Formula, Case, Theory, Remark, Result
extra carbon atom in an interstitial position near the SiO₂/SiC(112̄0) boundary (4H polytype), "4.6 Å into the amorphous SiO2 from interface 2, bonded to 1 O + 1 Si at charge +2, bonded to 1 O + 2 Si at charge -2, Fermi level at the VBM of 4H-SiC, against graphite", HSE06, one site in one model; includes a wider rearrangement of the stack; not checked against measurements, "formation energy, charge state +1 4.33 eV; formation energy, charge state 0 4.64 eV"
HCO adsorbed on Ru(0001) precovered with 1.3 hfac per nm², "1.59 nm² cell, hfac: hexafluoroacetylacetonate", r²SCAN+rVV10//rev-vdW-DF2, the same calculation in rev-vdW-DF2 missed its lab check on clean surfaces, "reaction energy to form it from the gases CH₄, H₂O and H₂ 1.23 eV"
an In vacancy near the interface of pseudomorphic In0.5Ga0.5As on InP(001), "2.2 Å into the In0.5Ga0.5As from interface 1, at a site bonded to 4 As, Fermi level at the VBM of In0.5Ga0.5As, against tetragonal In", HSE06, one site in one model; a nearby site is lower; a lower state of another sort isn't counted; a hybrid's energy for a metal is a doubtful reference; not checked against measurements, "formation energy, charge state -3 4.83 eV"
interstitial H near the Ge(001)/GeO₂ interface, "7.7 Å from interface 2 into the Ge, 2×Ge bonds at Q = +1, 1×Ge bonds at Q = -1, E_F at Ge valence-band top, chemical potential from the isolated H₂ molecule", HISS, one site in one model; its depth differs with its charge; not checked against measurements, "formation energy, charge state -1 2.26 eV"
Rh(cyclo[C(CHCH3)CHCHCHCH])(cod) adsorbed on Rh(211), "cod: 1,5-cyclooctadiene", optB88-vdW//rev-vdW-DF2, "the same calculation in rev-vdW-DF2 missed its lab check; a bond is so stretched that an adsorbate may be little more than its pieces; an adsorbate's ring lies on the surface, and has nearly left its metal; some starts fell apart, so it may be short-lived", formation energy referenced to solid Rh and gas-phase CH₄ and H₂ 11.27 eV
atomic O adsorbed on Al-terminated γ-TiAl(110) precovered with 17.5 Al per nm², surface cell area 1.37 nm², RPBE//rev-vdW-DF2, the same calculation in rev-vdW-DF2 missed its lab check on clean surfaces, energy of formation from H₂O(g) and H₂(g) -1.51 eV; ΔE_ads relative to the clean surface (positive = weaker adsorption) -0.02 eV
Al(acac) adsorbed on Al/Cu-terminated θ-CuAl2(101), acac: acetylacetonate, RPBE//rev-vdW-DF2, the same calculation in rev-vdW-DF2 missed its lab check, "formation energy ΔE_f with respect to solid aluminum and gaseous CH₄, H₂O and H₂ 5.36 eV"
amorphous indium gallium zinc oxide (In:Ga:Zn = 3:2:1 in atomic ratio) with interstitial oxygen, "at a site where it rests at charge 0 as a peroxide ion, with O bonded to Ga at 1.89 Å, Ga at 2.06 Å, and O bonded to Ga at 2.08 Å, In at 2.15 Å, In at 2.34 Å, Fermi level at the conduction band minimum, against ½O2", HSE06, "a learned potential made the glass; not checked against measurements, and a related check on crystals missed; a single hole may be bound too weakly; one site in one model", formation energy of the defect in the -1 charge state 0.45 eV
HfHCpCl adsorbed on Hf/N-terminated HfN(100), -, rev-vdW-DF2, this method missed its lab check, "formation energy ΔE_f with respect to solid hafnium and gaseous CH₄, HCl and H₂ 0.97 eV"
CH₃C(CH₃)NC(CH₂)NCH(CH₂)CH₂(ads) on the mixed Ni–Si termination of NiSi(010) (unit cell edges b < a < c), -, r²SCAN+rVV10//rev-vdW-DF2, the same calculation in rev-vdW-DF2 missed its lab check, "reaction energy to form it from the gases CH₄, NH₃ and H₂ 6.82 eV"
atomic H on mixed-terminated (Al/Rh) RhAl(110) precovered with 4.9 AlCl species per nm², surface cell area 1.01 nm², RPBE//rev-vdW-DF2, the same calculation in rev-vdW-DF2 missed its lab check on clean surfaces, formation energy relative to H₂(g) -0.20 eV; ΔE_ads relative to the clean surface (positive = weaker adsorption) 0.16 eV
CCHCHC(O)CCHCHC_ads on platinum (111), -, RPBE//rev-vdW-DF2, the same calculation in rev-vdW-DF2 missed its lab check, "reaction energy to form it from the gases CH₄, H₂O and H₂ 12.71 eV"
"TaCl/Al₃Ta(110) (Al-terminated, Al precoverage 17.2 nm⁻²)", surface cell area 1.4 nm², r²SCAN+rVV10//rev-vdW-DF2, the same calculation in rev-vdW-DF2 missed its lab check on clean surfaces; the surface itself rearranges, formation energy referenced to solid Ta and gas-phase HCl and H₂ -0.52 eV; ΔE_ads relative to the clean surface (positive = weaker adsorption) -0.24 eV
COOH adsorbed on the Mo(321) surface with 1.8 preadsorbed acetylacetonate ligands per nm², "1.67 nm² cell, acac: acetylacetonate", r²SCAN+rVV10//rev-vdW-DF2, the same calculation in rev-vdW-DF2 missed its lab check on clean surfaces; the layer has a lower arrangement that the search missed, "reaction energy to form it from the gases H₂O, CH₄ and H₂ 0.34 eV"
a Ga vacancy near the interface of pseudomorphic Al0.5Ga0.5N on GaN(0001), "1.6 Å into the GaN from interface 2, the N face, (000-1), of GaN against Al0.5Ga0.5N, at a site bonded to 4 N, Fermi level at the VBM of GaN, against α-Ga", HISS, one site in one model; a broken-symmetry spin state; a hybrid's energy for a metal is a doubtful reference; not checked against measurements, "formation energy, charge state +1 6.77 eV"
adsorbed CH₂N on Sc–Si-terminated ScSi(010) (lattice constants ordered c < a < b), -, optB88-vdW//rev-vdW-DF2, the same calculation in rev-vdW-DF2 missed its lab check, "reaction energy to form it from the gases CH₄, NH₃ and H₂ 0.71 eV"
NH₂ on EtCp-precovered Ir(211) (1.6 EtCp/nm²), surface cell area 1.82 nm², r²SCAN+rVV10//rev-vdW-DF2, the same calculation in rev-vdW-DF2 missed its lab check on clean surfaces, energy of formation from NH₃(g) and H₂(g) -1.23 eV
interstitial O atom in the vicinity of the a-HfO₂/a-InGaZnO₄ interface, "4.5 Å inside a-InGaZnO₄ from interface 2, coordinated by 2 O (q = +2) or by 1 In and 2 Zn (q = -2), E_F = E_V of a-InGaZnO₄, O₂ molecule reference", r2SCAN, one site in one model; not converged with the cell's size; not checked against measurements, "formation energy, charge state +1 0.72 eV"
vacant Si site near the boundary between Si₄O₅N₂ and a Si(001) substrate, "interface 1, 3.4 Å deep in Si, site with Si coordination number 4, μ_e at the VBM of Si, Si as the atomic reservoir", HISS, one site in one model; a nearby site is lower; a lower state of another sort isn't counted; not checked against measurements, "formation energy, charge state +2 4.50 eV; formation energy, charge state +1 4.44 eV; formation energy, charge state -1 5.71 eV"
Mo replacing Al near the interface of an amorphous Al₂O₃ layer on amorphous InGa₃Zn₂O₈, "0.0 Å into the amorphous InGa3Zn2O8 from interface 1, at a site bonded to 5 O, Fermi level at the VBM of amorphous InGa3Zn2O8, against bcc Mo and fcc Al", r2SCAN, one site in one model; not checked against measurements, "formation energy, charge state +3 0.18 eV; formation energy, charge state +2 0.81 eV; formation energy, charge state +1 2.52 eV"
Mg replacing Al near the interface of an amorphous Al₂O₃ layer on amorphous InGaZnO₄, "0.5 Å into the amorphous Al2O3 from interface 2, at a site bonded to 4 O, Fermi level at the VBM of amorphous InGaZnO4, against hcp Mg and fcc Al", HISS, one site in one model; not converged with the cell's size; a hybrid's energy for a metal is a doubtful reference; not checked against measurements, "formation energy, charge state 0 3.89 eV"
interstitial H near the interface of amorphous Al2O3 on monolayer WSe2, "4.8 Å into the amorphous Al2O3 from interface 1, bonded to 1 O at charge +1, bonded to 2 Al at charge -1, Fermi level at the VBM of monolayer WSe2, against H2 molecules", HISS, one site in one model; includes a wider rearrangement of the stack; its depth differs with its charge; not checked against measurements, "formation energy, charge state -1 2.58 eV"
CH₃O on the Al-terminated (100) surface of NiAl, -, r²SCAN+rVV10//rev-vdW-DF2, the same calculation in rev-vdW-DF2 missed its lab check, "reaction energy to form it from the gases CH₄, H₂O and H₂ -0.84 eV"
Ti on Si's site near the interface of SiO2 on Si(001) (model 3), "1.6 Å into the amorphous SiO2 from interface 2, at a site bonded to 4 O, Fermi level at the VBM of Si, against hcp Ti and Si", r2SCAN, one site in one model; not checked against measurements, "formation energy, charge state 0 -0.67 eV"
atomic H adsorbed on Ru/Si-terminated CsCl-type RuSi(110) precovered with 14.4 Si per nm², surface cell area 0.97 nm², RPBE//rev-vdW-DF2, the same calculation in rev-vdW-DF2 missed its lab check on clean surfaces; the surface itself rearranges, formation energy relative to H₂(g) -0.20 eV; ΔE_ads relative to the clean surface (positive = weaker adsorption) -0.10 eV
Al on the Ga sublattice near the interface of an Al₀.₂₅Ga₀.₇₅N film pseudomorphic to GaN(0001), "1.0 Å into the GaN from interface 1, the Ga face, (0001), of GaN against Al0.25Ga0.75N, at a site bonded to 4 N, Fermi level at the VBM of GaN, against fcc Al and α-Ga", HSE06, one site in one model; a hybrid's energy for a metal is a doubtful reference; not checked against measurements, "formation energy, charge state 0 -1.86 eV"
amorphous indium gallium zinc oxide (In:Ga:Zn = 3:1:1 in atomic ratio) with interstitial fluorine, "site where it relaxes to a fluoride ion in the -1 charge state, d(F–In) = 2.24, 2.34, 2.47 Å, E_F = E_C, μ_F = ½E(F₂)", r2SCAN, a learned potential made the glass; not checked against measurements; one site in one model, formation energy of the defect in the -1 charge state -3.10 eV
RuF₂ adsorbed on the Al/Ru-terminated RuAl(110) surface, -, RPBE//rev-vdW-DF2, the same calculation in rev-vdW-DF2 missed its lab check, formation energy referenced to solid Ru and gas-phase HF and H₂ 0.17 eV
Hf on In's site near the interface of amorphous HfO2 on amorphous In2O3, "3.0 Å into the amorphous In2O3 from interface 1, at a site bonded to 6 O, Fermi level at the VBM of amorphous In2O3, against hcp Hf and tetragonal In", HISS, one site in one model; a hybrid's energy for a metal is a doubtful reference; not checked against measurements, "formation energy, charge state +2 -10.43 eV; formation energy, charge state +1 -9.32 eV"
interstitial-type O defect near the interface of an orthorhombic Hf₀.₅Zr₀.₅O₂(100) layer on non-crystalline SiO₂, "1.2 Å into the amorphous SiO2 from interface 1, bonded to 1 O + 1 Si at charge +2, bonded to 1 Hf + 1 Si at charge -2, Fermi level at the VBM of orthorhombic Hf0.5Zr0.5O2, against O2 molecules", HISS, one site in one model; includes a wider rearrangement of the stack; the defect moves or rebonds away from this site; its depth differs with its charge; not checked against measurements, "formation energy, charge state +1 -1.39 eV"
interstitial Cl in amorphous Ga-Zn oxide (Ga:Zn = 1:5), "at a site where it rests at charge -1 as a chloride ion, with Cl bonded to Zn at 2.33 Å, Zn at 2.54 Å, Zn at 2.66 Å, Zn at 2.82 Å, Fermi level at the conduction band minimum, against ½Cl2", HISS, a learned potential made the glass; not checked against measurements; one site in one model; includes a lasting rearrangement of the glass, formation energy of the defect in the -1 charge state -1.57 eV
interstitial H atom in the vicinity of the a-La₂O₃/a-SiO₂ interface, "z = 4.0 Å into a-La₂O₃ (z = 0 at interface 1), nearest bonded atoms 1 O at q = +2 and 2 La at q = -1, ε_F = ε_VBM of a-La₂O₃, μ set by molecular H₂", HSE06, "one site in one model; the H stays a proton, with its electrons on the stack's own atoms; a charge may be bound only by the small cell; not checked against measurements", "formation energy, charge state 0 0.77 eV"